Calculated properties

Compound	System	Functional	Remark	Result
surface reaction CHOH(ads) → COH(ads) + H(ads) on C49-TiSi2(021) with Si termination (lattice parameters a < c < b)	-	harmonic transition-state theory on RPBE//rev-vdW-DF2	-	log10 of the forward rate constant in s⁻¹ at 200 °C 5.7; log10 of the forward rate constant in s⁻¹ at 300 °C 7.0; log10 of the forward rate constant in s⁻¹ at 400 °C 8.0; base-10 logarithm of the per-site reverse rate constant in s⁻¹ at 300 °C and unit coverages 4.0
decomposition of *Al(C2H5)3 to *Al(C2H5)2 and *C2H5 over Al-terminated θ-CuAl2(001) already covered by 21.9 Cu adatoms per nm²	1.46 nm² cell	harmonic transition-state theory on rev-vdW-DF2	this method missed its lab check on clean surfaces' barriers; the surface itself rearranges; the layer rearranges into a lower form than its reference; an adsorbed state may be short-lived; the layer has a lower arrangement that the search missed; counts from the reactant's rearranged layer; the layer is metastable; may be too fast, as any rise to the separated fragments isn't counted	log10 of the forward rate constant in s⁻¹ at 200 °C 9.9; log10 of the forward rate constant in s⁻¹ at 300 °C 10.5; log10 of the forward rate constant in s⁻¹ at 400 °C 11.0
dissociation step *Al(CH3)3 → *Al(CH3)2 + *CH3 on the (111) facet of Mo	-	harmonic transition-state theory on optB88-vdW//rev-vdW-DF2	the same calculation in rev-vdW-DF2 missed its lab check on barriers	log10 of the forward rate constant in s⁻¹ at 200 °C 8.0; log10 of the forward rate constant in s⁻¹ at 300 °C 8.8; log10 of the forward rate constant in s⁻¹ at 400 °C 9.4; base-10 logarithm of the per-site reverse rate constant in s⁻¹ at 300 °C and unit coverages 8.7; log10 of the reactive sticking coefficient at 300 °C 0.0
the reaction NH2* → NH* + H* on Al-terminated RuAl(100)	-	harmonic transition-state theory on optB88-vdW//rev-vdW-DF2	the same calculation in rev-vdW-DF2 missed its lab check on barriers	log10 of the forward rate constant in s⁻¹ at 200 °C -1.2; log10 of the forward rate constant in s⁻¹ at 300 °C 1.3; log10 of the forward rate constant in s⁻¹ at 400 °C 3.1; base-10 logarithm of the per-site reverse rate constant in s⁻¹ at 300 °C and unit coverages 5.1
the reaction CCN* → CN* + C* on Al-terminated γ-TiAl(110)	-	harmonic transition-state theory on r2SCAN+rVV10//rev-vdW-DF2	the same calculation in rev-vdW-DF2 missed its lab check on barriers; the slab's lower magnetic state isn't used	log10 of the forward rate constant in s⁻¹ at 200 °C 0.7; log10 of the forward rate constant in s⁻¹ at 300 °C 2.9; log10 of the forward rate constant in s⁻¹ at 400 °C 4.5; base-10 logarithm of the per-site reverse rate constant in s⁻¹ at 300 °C and unit coverages 3.8
ZnCl(a) → Zn(a) + Cl(a) dissociation step on the W(110) facet	-	harmonic transition-state theory on r2SCAN+rVV10//rev-vdW-DF2	the same calculation in rev-vdW-DF2 missed its lab check on barriers; the saddle is mainly another motion than the bond's breaking	log10 of the forward rate constant in s⁻¹ at 200 °C 12.0; log10 of the forward rate constant in s⁻¹ at 300 °C 12.0; log10 of the forward rate constant in s⁻¹ at 400 °C 12.0; base-10 logarithm of the per-site reverse rate constant in s⁻¹ at 300 °C and unit coverages 7.3
CH2NH2(ads) → CH2NH(ads) + H(ads) on TiN(100) with mixed N/Ti termination	-	harmonic transition-state theory on rev-vdW-DF2	this method missed its lab check on barriers	log10 of the forward rate constant in s⁻¹ at 200 °C 0.5; log10 of the forward rate constant in s⁻¹ at 300 °C 2.5; log10 of the forward rate constant in s⁻¹ at 400 °C 4.0; base-10 logarithm of the per-site reverse rate constant in s⁻¹ at 300 °C and unit coverages 7.1
elementary step C2H2* + * → CHC* + H* on Al3Ta(110) with Al termination	-	harmonic transition-state theory on rev-vdW-DF2	this method missed its lab check on barriers	log10 of the forward rate constant in s⁻¹ at 200 °C 1.8; log10 of the forward rate constant in s⁻¹ at 300 °C 3.8; log10 of the forward rate constant in s⁻¹ at 400 °C 5.3; base-10 logarithm of the per-site reverse rate constant in s⁻¹ at 300 °C and unit coverages 7.8; log10 of the reactive sticking coefficient at 300 °C 0.0
CH3C(a) → CH2C(a) + H(a) on the Ir(111) facet	-	harmonic transition-state theory on rev-vdW-DF2	this method missed its lab check on barriers	log10 of the forward rate constant in s⁻¹ at 200 °C 4.0; log10 of the forward rate constant in s⁻¹ at 300 °C 5.5; log10 of the forward rate constant in s⁻¹ at 400 °C 6.6; base-10 logarithm of the per-site reverse rate constant in s⁻¹ at 300 °C and unit coverages 6.7
the reaction Ru(CH2CHCHCH2)(PhEt)* → Ru(cyclo[C(CHCH3)CHCHCHCHCH])(CH2CHCHCH2)* + H* on Ru(0001) precovered with 7.5 NH per nm²	1.59 nm² cell, PhEt: ethylbenzene	harmonic transition-state theory on RPBE//rev-vdW-DF2	may be too fast, as any rise to the separated fragments isn't counted; the reactant is unbound in this method, so this means little	log10 of the forward rate constant in s⁻¹ at 200 °C 7.3; log10 of the forward rate constant in s⁻¹ at 300 °C 8.2; log10 of the forward rate constant in s⁻¹ at 400 °C 8.9
the reaction AlCl* → Al* + Cl* on Rh(111)	-	harmonic transition-state theory on optB88-vdW//rev-vdW-DF2	the same calculation in rev-vdW-DF2 missed its lab check on barriers	log10 of the forward rate constant in s⁻¹ at 200 °C 2.0; log10 of the forward rate constant in s⁻¹ at 300 °C 3.8; log10 of the forward rate constant in s⁻¹ at 400 °C 5.1; base-10 logarithm of the per-site reverse rate constant in s⁻¹ at 300 °C and unit coverages 9.8; log10 of the reactive sticking coefficient at 300 °C 0.0
Ni(CH3N(CH3)CH2C(CH3)O)* → Ni* + CH3N(CH3)CH2C(CH3)O* on Ni(111)	-	harmonic transition-state theory on rev-vdW-DF2	this method missed its lab check on barriers; close to its periodic image, so may depend on the cell's size	log10 of the forward rate constant in s⁻¹ at 200 °C 3.7; log10 of the forward rate constant in s⁻¹ at 300 °C 4.9; log10 of the forward rate constant in s⁻¹ at 400 °C 5.8; base-10 logarithm of the per-site reverse rate constant in s⁻¹ at 300 °C and unit coverages 9.7
reaction Ta(N(CH3)2)3(NH)* → Ta(HN(CH3)2)(N(CH3)2)2N* on N-terminated ε-TaN(10-11)	-	harmonic transition-state theory on r2SCAN+rVV10//rev-vdW-DF2	the same calculation in rev-vdW-DF2 missed its lab check on barriers	log10 of the forward rate constant in s⁻¹ at 200 °C -0.7; log10 of the forward rate constant in s⁻¹ at 300 °C 1.7; log10 of the forward rate constant in s⁻¹ at 400 °C 3.4; lg(k_rev/s⁻¹) at 300 °C 5.3
decomposition of adsorbed SiIN(C(CH3)(NCH(CH3)2))(CH(CH3)2) to adsorbed SiN(C(CH3)(NCH(CH3)2))(CH(CH3)2) and an adsorbed iodine atom on the Ni/Si-terminated (111) surface of NiSi	-	harmonic transition-state theory on r2SCAN+rVV10//rev-vdW-DF2	the same calculation in rev-vdW-DF2 missed its lab check on barriers; the surface itself rearranges; the saddle has no imaginary mode on a rigid slab	log10 of the forward rate constant in s⁻¹ at 200 °C 10.8; log10 of the forward rate constant in s⁻¹ at 300 °C 11.3; log10 of the forward rate constant in s⁻¹ at 400 °C 11.6
the reaction CH3NC* + O* → CH2NC* + OH* on Co(0001)	-	harmonic transition-state theory on optB88-vdW//rev-vdW-DF2	the same calculation in rev-vdW-DF2 missed its lab check on barriers	base-10 logarithm of the per-site forward rate constant in s⁻¹ at 200 °C and unit coverages -0.3; base-10 logarithm of the per-site forward rate constant in s⁻¹ at 300 °C and unit coverages 1.7; base-10 logarithm of the per-site forward rate constant in s⁻¹ at 400 °C and unit coverages 3.1; base-10 logarithm of the per-site reverse rate constant in s⁻¹ at 300 °C and unit coverages 8.7
the reaction SiHCl3* → SiHCl2* + Cl* on Si-terminated Mo3Si(110)	-	harmonic transition-state theory on optB88-vdW//rev-vdW-DF2	the same calculation in rev-vdW-DF2 missed its lab check on barriers; DFT didn't follow the whole path	log10 of the forward rate constant in s⁻¹ at 200 °C 11.8; log10 of the forward rate constant in s⁻¹ at 300 °C 11.8; log10 of the forward rate constant in s⁻¹ at 400 °C 11.9; base-10 logarithm of the per-site reverse rate constant in s⁻¹ at 300 °C and unit coverages 4.6; log10 of the reactive sticking coefficient at 300 °C -0.1